Calculated properties

C18H20Cu2I2N2O4S2 (space group P-1) | r2SCAN+rVV10 | in-plane electron effective mass: 4.9 m_e | DOS effective mass md* of the conduction band: 6.8 m_e | effective conduction band density of states (300 K): 4.4e+20 per cm³ | E_CB2 − E_CB1: 1.28 eV | effective mass (holes): 11 m_e | in-plane effective mass of holes: 7.6 m_e
PoS2 (space group C2/m) | r2SCAN+rVV10 | in-plane electron effective mass: 0.40 m_e | DOS effective mass md* of the conduction band: 1.4 m_e | effective conduction band density of states (300 K): 4.2e+19 per cm³ | E_CB2 − E_CB1: 0.45 eV | effective mass (holes): 0.35 m_e | in-plane effective mass of holes: 0.26 m_e
C4H13N3NiO6V2 (space group P-1) | r2SCAN+rVV10 | in-plane electron effective mass: 10 m_e | DOS effective mass md* of the conduction band: 10 m_e | effective conduction band density of states (300 K): 7.9e+20 per cm³ | splitting between the lowest CB and the next like-spin CB: 0.00 eV | opposite-spin CB edge relative to the overall CB minimum: 0.02 eV | effective mass (holes): 22 m_e
Tl2Ni3F8 (space group C2/m) | r2SCAN+U | in-plane electron effective mass: 0.97 m_e | DOS effective mass md* of the conduction band: 2.0 m_e | effective conduction band density of states (300 K): 7.2e+19 per cm³ | splitting between the lowest CB and the next like-spin CB: 0.00 eV | opposite-spin CB edge relative to the overall CB minimum: 0.27 eV | effective mass (holes): 3.1 m_e
C16H16CoN2O4 (space group P-1) | r2SCAN+rVV10 | in-plane electron effective mass: 1.7 m_e | DOS effective mass md* of the conduction band: 2.6 m_e | effective conduction band density of states (300 K): 1e+20 per cm³ | splitting between the lowest CB and the next like-spin CB: 0.07 eV | valence-band density-of-states effective mass: 19 m_e | effective density of states at the valence band edge at room temperature: 2.1e+21 per cm³
LiI2Br (space group P1) | r2SCAN+rVV10 | in-plane electron effective mass: 4.7 m_e | DOS effective mass md* of the conduction band: 6.5 m_e | effective conduction band density of states (300 K): 4.2e+20 per cm³ | E_CB2 − E_CB1: 0.47 eV | effective mass (holes): 1.6 m_e | in-plane effective mass of holes: 1.1 m_e
LiCSO3F3 (space group P21/c) | r2SCAN+rVV10 | in-plane electron effective mass: 0.94 m_e | DOS effective mass md* of the conduction band: 1.4 m_e | effective conduction band density of states (300 K): 4.1e+19 per cm³ | E_CB2 − E_CB1: 0.46 eV | effective mass (holes): 18 m_e | in-plane effective mass of holes: 12 m_e
MnPuCl6 (space group C2/m) | r2SCAN+U+rVV10 | in-plane electron effective mass: 4.3 m_e | DOS effective mass md* of the conduction band: 12 m_e | effective conduction band density of states (300 K): 1.1e+21 per cm³ | splitting between the lowest CB and the next like-spin CB: 0.15 eV | effective mass (holes): 3.2 m_e | in-plane effective mass of holes: 2.3 m_e
C4H6O6Zn (space group P21/c) | r2SCAN+rVV10 | in-plane electron effective mass: 1.9 m_e | DOS effective mass md* of the conduction band: 7.6 m_e | effective conduction band density of states (300 K): 5.3e+20 per cm³ | E_CB2 − E_CB1: 0.00 eV | effective mass (holes): 4.8 m_e | in-plane effective mass of holes: 3.3 m_e
US4Cl (space group P-1) | r2SCAN+rVV10 | in-plane electron effective mass: 4.7 m_e | DOS effective mass md* of the conduction band: 8.4 m_e | effective conduction band density of states (300 K): 6.1e+20 per cm³ | splitting between the lowest CB and the next like-spin CB: 0.06 eV | effective mass (holes): 3.6 m_e | in-plane effective mass of holes: 2.5 m_e
YCl3 (space group C2/m) | r2SCAN+rVV10 | in-plane electron effective mass: 1.4 m_e | DOS effective mass md* of the conduction band: 2.1 m_e | effective conduction band density of states (300 K): 7.6e+19 per cm³ | E_CB2 − E_CB1: 0.06 eV | effective mass (holes): 2.0 m_e | in-plane effective mass of holes: 5.0 m_e
CuClF (space group Pmmn) | r2SCAN+rVV10 | in-plane electron effective mass: 16 m_e | DOS effective mass md* of the conduction band: 11 m_e | effective conduction band density of states (300 K): 8.8e+20 per cm³ | splitting between the lowest CB and the next like-spin CB: 0.01 eV | effective mass (holes): 14 m_e | in-plane effective mass of holes: 14 m_e
C24H30CdN4O10S2 (space group C2) | r2SCAN+rVV10 | in-plane electron effective mass: 3.2 m_e | DOS effective mass md* of the conduction band: 9.4 m_e | effective conduction band density of states (300 K): 7.2e+20 per cm³ | E_CB2 − E_CB1: 0.00 eV | effective mass (holes): 18 m_e | in-plane effective mass of holes: 17 m_e
TaNb3Se8 (space group Pm) | r2SCAN+rVV10 | in-plane electron effective mass: 2.1 m_e | DOS effective mass md* of the conduction band: 5.5 m_e | effective conduction band density of states (300 K): 3.3e+20 per cm³ | splitting between the lowest CB and the next like-spin CB: 0.03 eV | effective mass (holes): 2.7 m_e | in-plane effective mass of holes: 1.9 m_e
C14H9Cu2N5S2 (space group P21) | r2SCAN+rVV10 | in-plane electron effective mass: 3.0 m_e | DOS effective mass md* of the conduction band: 4.6 m_e | effective conduction band density of states (300 K): 2.5e+20 per cm³ | E_CB2 − E_CB1: 0.01 eV | effective mass (holes): 2.4 m_e | in-plane effective mass of holes: 1.7 m_e
BSeF (space group Pm) | r2SCAN+rVV10 | in-plane electron effective mass: 0.32 m_e | DOS effective mass md* of the conduction band: 1.5 m_e | effective conduction band density of states (300 K): 4.4e+19 per cm³ | E_CB2 − E_CB1: 0.40 eV | effective mass (holes): 0.40 m_e | in-plane effective mass of holes: 0.27 m_e
PdPtCl6 (space group C2/m) | r2SCAN+rVV10 | in-plane electron effective mass: 1.5 m_e | DOS effective mass md* of the conduction band: 7.1 m_e | effective conduction band density of states (300 K): 4.8e+20 per cm³ | E_CB2 − E_CB1: 0.10 eV | effective mass (holes): 1.5 m_e | in-plane effective mass of holes: 0.98 m_e
CuAsBrCl6 (space group P1) | r2SCAN+rVV10 | in-plane electron effective mass: 6.4 m_e | DOS effective mass md* of the conduction band: 8.2 m_e | effective conduction band density of states (300 K): 5.9e+20 per cm³ | splitting between the lowest CB and the next like-spin CB: 1.67 eV | effective mass (holes): 5.9 m_e | in-plane effective mass of holes: 5.8 m_e
As2O3 (space group C2) | r2SCAN+rVV10 | in-plane electron effective mass: 1.0 m_e | DOS effective mass md* of the conduction band: 1.4 m_e | effective conduction band density of states (300 K): 4.4e+19 per cm³ | E_CB2 − E_CB1: 0.72 eV | effective mass (holes): 1.3 m_e | in-plane effective mass of holes: 1.0 m_e
Cs2PuAs2O6 (space group C2/m) | r2SCAN+rVV10 | in-plane electron effective mass: 5.4 m_e | DOS effective mass md* of the conduction band: 6.4 m_e | effective conduction band density of states (300 K): 4.1e+20 per cm³ | splitting between the lowest CB and the next like-spin CB: 0.18 eV | effective mass (holes): 3.3 m_e | in-plane effective mass of holes: 2.3 m_e
C4H4CdCl2N6 (space group C2/c) | r2SCAN+rVV10 | in-plane electron effective mass: 6.3 m_e | DOS effective mass md* of the conduction band: 4.9 m_e | effective conduction band density of states (300 K): 2.7e+20 per cm³ | E_CB2 − E_CB1: 0.00 eV | effective mass (holes): 3.9 m_e | in-plane effective mass of holes: 2.6 m_e
UTiCl6 (space group C2/m) | r2SCAN+U+rVV10 | in-plane electron effective mass: 0.84 m_e | DOS effective mass md* of the conduction band: 6.8 m_e | effective conduction band density of states (300 K): 4.5e+20 per cm³ | splitting between the lowest CB and the next like-spin CB: 0.00 eV | effective mass (holes): 1.7 m_e | in-plane effective mass of holes: 1.1 m_e
TlAgHg2Cl8 (space group P-1) | r2SCAN+rVV10 | in-plane electron effective mass: 0.79 m_e | DOS effective mass md* of the conduction band: 0.88 m_e | effective conduction band density of states (300 K): 2.1e+19 per cm³ | E_CB2 − E_CB1: 1.62 eV | effective mass (holes): 2.5 m_e | in-plane effective mass of holes: 1.9 m_e
RbNpH2Cl8 (space group P-1) | r2SCAN+rVV10 | in-plane electron effective mass: 18 m_e | DOS effective mass md* of the conduction band: 11 m_e | effective conduction band density of states (300 K): 9.4e+20 per cm³ | splitting between the lowest CB and the next like-spin CB: 0.03 eV | valence-band density-of-states effective mass: 16 m_e | effective density of states at the valence band edge at room temperature: 1.6e+21 per cm³